{"compound": "B1 CdO", "system": "biaxially strained by +1.5% in the (111) plane", "method": "PBE", "remark": "doubtful", "DOS within ~0.2 eV of EF [states/eV per atom]": 0.041}
{"compound": "orthorhombic SrSi", "space_group": "Cmcm", "method": "PBEsol", "DOS within ~0.2 eV of EF [states/eV per atom]": 0.388, "Drude plasma energy ħω_p averaged over directions [eV]": 2.567, "⟨ρλ⟩ (orientational average) [10⁻¹⁶ Ω m²]": 33.73}
{"compound": "tetragonal LaNi2Si2", "space_group": "I4/mmm", "method": "PBEsol", "DOS within ~0.2 eV of EF [states/eV per atom]": 0.753, "Hill-averaged shear modulus GH [GPa]": 62.84, "E_Hill [GPa]": 162.7, "C11 [GPa]": 228.9, "C12 [GPa]": 78.86, "C13 [GPa]": 98.11}
{"compound": "B11 ZrAg", "space_group": "P4/nmm", "method": "revPBE", "DOS within ~0.2 eV of EF [states/eV per atom]": 0.556, "mean Fermi velocity ⟨vF⟩ [10⁵ m/s]": 5.004}